Simulation summary

| crystal | space group | functional | result |
|---|---|---|---|
| YCu3O4 | Pm-3n, #223 | DFT (r2SCAN) | mean spins with what they induce (Cu) 0.66 μB |
| CrTi5N6 | C2/m, #12 | DFT (r2SCAN) | elastic constant (C46) 33.0 GPa |